With DFT-r2SCAN, we obtain for Na2Mg(N3)4 [P2/m] a density of 1.84 g/cm³, an energy above competing phases of 141 meV/atom and a cohesive energy of 4.13 eV/atom.
Calculations on Fe₃RhSc₂ [R3̄m] with DFT-r2SCAN yield a density of 6.53 g/cm³, a cohesive energy of 4.98 eV/atom and a states at Fermi level of 0.414 per eV per atom.
Calculations on Au₃Eu [Cmcm] with DFT-r2SCAN yield a density of 14.02 g/cm³, an energy above competing phases of -28 meV/atom, a cohesive energy of 3.79 eV/atom and a states at Fermi level of 0.47 per eV per atom.
Calculations on CdCl₂Hg₂Se₂ [Ibam] (spin-restricted) with DFT-PBE yield a density of 5.68 g/cm³ and a cohesive energy of 1.88 eV/atom.
Calculations on FeMoCl6 [P2] with r²SCAN+U+rVV10 yield a density of 3.39 g/cm³.
With r²SCAN+U+rVV10, we obtain for CrF₆KNi [P2/m] a density of 3.67 g/cm³ and an energy above competing phases of 33 meV/atom.
With r²SCAN+U, we obtain for B₆Fe₄O₁₃ [I4̄2m] a density of 3.85 g/cm³ and an energy above competing phases of -21 meV/atom.
Calculations on HfLu₂MgO₆ [R3] with DFT-r2SCAN yield a density of 8.65 g/cm³ and a cohesive energy of 6.98 eV/atom.
With DFT-r2SCAN, we obtain for Fe₃Hf₄Mn₅ [Amm2] a density of 10.56 g/cm³, an energy above competing phases of 38 meV/atom, a cohesive energy of 4.81 eV/atom and a states at Fermi level of 0.54 per eV per atom.
With DFT-r2SCAN, we obtain for MnO₆PtSr₂ [Fm3̄m] a density of 7.35 g/cm³, an energy above competing phases of 102 meV/atom, a cohesive energy of 5.03 eV/atom and a states at Fermi level of 0.29 per eV per atom.
Calculations on AlInLi₂S₄ [Pc] with DFT-r2SCAN yield a density of 2.76 g/cm³, an energy above competing phases of -1 meV/atom and a cohesive energy of 3.93 eV/atom.
With r²SCAN+U, we obtain for CrO₇V₂ [C2] a density of 3.48 g/cm³.
Calculations on BCoRe [Pnma] with DFT-PBE yield a density of 14.19 g/cm³, an energy above competing phases of 2 meV/atom, a cohesive energy of 6.65 eV/atom and a states at Fermi level of 0.67 per eV per atom.
Calculations on MnSc₃Si₆ [Cmcm] with DFT-PBE yield a density of 3.65 g/cm³, an energy above competing phases of 41 meV/atom, a cohesive energy of 4.94 eV/atom and a states at Fermi level of 0.46 per eV per atom.
Calculations on NbSiO4 [I41/amd] with r²SCAN+rVV10 yield a density of 4.83 g/cm³, an energy above competing phases of 87 meV/atom and a cohesive energy of 6.69 eV/atom.
With r²SCAN+U, we obtain for MnO (manganese(II) oxide) [Cmc2₁] a density of 4.46 g/cm³. In experiments on MnO (Fm-3m), the density is 5.46 g/cm³ (298 K).